Simulation summary

Compound	Symmetry	System	Method	Remark	Result
CaF2	Fm-3m	La on Ca's site next to a vacancy of F, in its lowest form at each charge	HSE06 hybrid DFT	not checked against measurements	donor level (+/0) above Ev 7.68 eV; shift per unit pressure of the (+1/0) defect level measured from the valence band edge, ET − EV 22 meV/GPa; pressure coefficient of the (+1/0) transition level relative to the conduction band, as depth below the CBM 54 meV/GPa
MgZn7Se8	F-43m	Cr on Zn's site, an ordered alloy, on the 4b site with 4 Se neighbours at a mean 2.47 Å	r2SCAN with HSE06 band edges	less sure for a partly filled d or f shell; a charge may not be stable; the host's gap may be too narrow; this method missed its lab check	double donor level (2+/+) above Ev 0.10 eV; double donor level (2+/+) below Ec 2.39 eV
cubic magnesium monoxide	Fm-3m, No. 225	substitutional vanadium impurity at the magnesium site, minimum-energy configuration at every charge state	HSE06 hybrid DFT	not checked against measurements	double donor level (2+/+) above Ev 1.81 eV; shift per unit pressure of the (+2/+1) defect level measured from the valence band edge, ET − EV -9 meV/GPa; pressure coefficient of the (+2/+1) transition level relative to the conduction band, as depth below the CBM 73 meV/GPa
cubic Zn4SeS3	P-43m, No. 215	Pt_{Zn} center, ordered phase of the alloy	DD-RSH-CAM	spin-orbit coupling matters here, and is left out; less sure for a partly filled d or f shell; a charge may not be stable	double donor level (2+/+) above Ev 0.03 eV; double donor level (2+/+) below Ec 3.67 eV